Calculated properties

Crystal & Symmetry & Case & Method & Remark & Result \\
\hline
Rb2Cu2TiTe4 & C222 & Sb substituting for Te, 1 in 16 & r2SCAN meta-GGA & - & ΔE_sub 1.6 eV \\
Pt3PdNi4 & P4mm & (110) surface, 5.7 Å film & MACE-MPA-0 (machine-learned potential) & - & surface energy per unit area 1.9 J/m^2 \\
HfV₄Zr & F4̄3m, cubic & neutral point defect Zr_{V}, 24-atom supercell, elemental reference states & DFT-LDA & doubtful: it includes the strain energy of another functional's geometry & formation enthalpy 0.1 eV \\
Mg2ZnS2Se & Cmc21 & - & TM & - & calculated min. direct gap 2.893 eV \\
TiMoTe4 & P-3m1 & Se substituting for Te (site 1 of 4), 1 in 24 & r2SCAN-L & doubtful: it includes the strain energy of another functional's geometry & ΔE_sub -0.7 eV \\
Ba₂Ga₄Pd₃Sn & C222, orthorhombic & point defect La_{Ba}, 1 of 6 replaced & r2SCAN meta-GGA & - & ΔE_sub -0.7 eV \\
Pb3SnS4 & Amm2 & - & HSE06 hybrid DFT & - & calculated largest energy gap near the Fermi level 1.316 eV; calculated energy gap between occupied and unoccupied states 1.316 eV \\
Cd₂STe₄Zn₃ & R3m, rhombohedral & - & Stillinger-Weber (force field) & - & G_VRH 21.23 GPa; E_Hill 56.09 GPa; single-crystal elastic constant C11 78.63 GPa; single-crystal elastic constant C12 38.05 GPa; single-crystal elastic constant C13 36.50 GPa; single-crystal elastic constant C33 91.98 GPa \\
CsGaH4 & Pnma & (100) surface, 4.9 Å film & vdW-DF-cx & - & EA 0.7 eV \\
Au₃Ga₄IrLa₂ & P4̄m2, tetragonal & neutral point defect v_{Ga} (site 1 of 3), 30-atom supercell, elemental reference states & PET-OMat-S (machine-learned potential) & - & formation enthalpy 1.2 eV \\
SbSeTe & C2/m, monoclinic & (100) slab, 12.5 Å thick film & mTASK & - & calculated VBM–CBM gap 0.0 eV \\
BeAs2 & P21/c & neutral As vacancy (site 3 of 4), 48-atom cell & N12-SX & - & calculated largest energy gap near the Fermi level 0.700 eV; calculated energy gap between occupied and unoccupied states 0.700 eV; net spin magnetisation per cell 1 μ_B; largest local spin magnetic moment μ_spin 0.290 μ_B \\
AuInN₂Ti₄ & P6̄m2, hexagonal & point defect Sn_{In}, 1 of 4 replaced & r2SCAN meta-GGA & - & lattice constant a 3.061 Å; c lattice constant 13.66 Å; average nearest-neighbor distance at the 12-coordinate dopant site 3.008 Å; relative change in volume per atom -0.148 % \\
Au₃InSn & Pmmn, orthorhombic & - & DFT-LDA & - & electronic density of states near the Fermi level (within about 0.2 eV) 0.414 states/eV per atom \\
Ta₅Ti & P2₁/m, monoclinic & point defect W_{Ti}, 1 of 4 replaced & HSE06 hybrid DFT & - & ΔE_sub -0.4 eV \\
CoTi₂Zn & P4/mmm, tetragonal & - & PET-OMat-S (machine-learned potential) & - & formation energy from the elements -0.3 eV/atom \\
Rh5Si3 & Pbam & (010) surface, 5.1 Å film & OFR2 & doubtful: it includes the strain energy of another functional's geometry & surface energy per unit area 2.1 J/m^2 \\
Pt₂Ru & I4/mmm, tetragonal & (001) slab, 17.5 Å thick film & DFT (PBEsol) & - & electronic density of states near the Fermi level (within about 0.2 eV) 1.319 states/eV per atom \\
CaNi₃Si₂ & P6/mmm, hexagonal & point defect Sr_{Ca}, 1 of 6 replaced & DFT (PBEsol) & - & electronic density of states near the Fermi level (within about 0.4 eV) 0.554 states/eV per atom \\
AuGa₂Pt & P3̄m1, trigonal & - & r2SCAN meta-GGA & - & electronic density of states near the Fermi level (within about 0.4 eV) 0.357 states/eV per atom \\
Sb4SeTe5 & Imm2 & - & DFT (PBEsol) & - & lattice constant a 4.328 Å; b-axis length 6.172 Å; c lattice constant 22.22 Å; D_calc 6.737 g/cm³; nearest-neighbor distance averaged over all atoms 3.024 Å; shortest nearest-neighbor distance 2.934 Å \\
CCl₈Sc₅ & C2/m, monoclinic & point defect S_{Cl} (site 2 of 4), 1 of 16 replaced & PET-OMAD-S (machine-learned potential) & - & ΔE_sub 0.5 eV \\
Au₅Cu & P6̄2m, hexagonal & (101̄0) slab, 17.0 Å thick film & optB88-vdW & doubtful: it includes the strain energy of another functional's geometry & surface energy per unit area 1.2 J/m^2 \\
LiAgCuPS4 & Aem2 & - & SCAN+rVV10 & doubtful: it includes the strain energy of another functional's geometry & formation energy referenced to the Aem2 phases of Ag₂CuPS₄ and Li₂CuPS₄ 4.061 meV per atom \\